Simulation summary

monoclinic MgCd$_{2}$SeTe$_{2}$ in No. 8; r2SCAN; mean electron mass 0.14 m_e
tetragonal VAu in No. 129; LDA; density of states within about 0.2 eV of the Fermi level 1.335 states/eV per atom; mean Fermi velocity 2.173 10⁵ m/s; spin polarisation near the Fermi level 5.89 %; largest spin moment on one atom 0.195 μB
tetragonal MgPtPd$_{2}$ in No. 123, biaxially strained by +1% in the (001) plane; optPBE-vdW; density of states within about 0.2 eV of the Fermi level 0.996 states/eV per atom; mean Fermi velocity 3.580 10⁵ m/s; energy relative to the unstrained cell 0.834 meV/atom; mean in-plane stress, positive in tension 0.968 GPa
orthorhombic HfVB$_{4}$ in No. 51, superlattice period 2 + 2; TPSS; energy of formation -0.8 eV/atom
trigonal ZrPd$_{2}$O$_{6}$ in No. 162, +0.5% uniaxial strain parallel to [1$\bar{1}$00]; r2SCAN; lowest optical phonon at the zone centre (negative if imaginary) 195.3 cm⁻¹; mean electronic relative permittivity 8.778; long-wavelength refractive index (mean over directions) 2.963
KZrF5 in Immm, -1% biaxial strain in the (001) plane; r²SCAN+SOC; computed band gap 6.8 eV
tetragonal KNa$_{2}$PO$_{4}$ in No. 121; PET-OMAD-S (machine-learned potential); volume 14 Å³/atom
Nb2CrMn in Fm-3m, -1% uniaxial strain along [001]; PBEsol (remark: without LO-TO splitting); top optical phonon 272 cm-1
orthorhombic Ag$_{2}$SnS$_{2}$Te in No. 36; r2SCAN; mean electron mass 0.09 m_e
monoclinic SnSi$_{4}$Ge$_{2}$C in No. 8, biaxially strained by -3% in the (001) plane; HISS; mean in-plane stress, positive in tension -5.056 GPa
B5P2AsBi2 in C2, at 5 GPa; PET-OMat-S (machine-learned potential); volume 15 Å³/atom
monoclinic ordered Cs$_{0.4}$Li$_{0.6}$I in No. 12, under an applied pressure of 2 GPa; r2SCAN; lowest optical phonon at the zone centre (negative if imaginary) 34.63 cm⁻¹